Calculated properties

With HSE06, we obtain for the (01-1) surface of Y3AgO6 (P-1) (ending in half a plane of AgO2 over Y, from the bulk band edges) a VBM depth below vacuum of 6.66 eV.

Calculations on the (010) face of ScPdGa2 (Cmcm, orthorhombic) (outermost layer Sc, subsurface 2 Ga) with r²SCAN yield a specific surface energy of 1.32 J/m².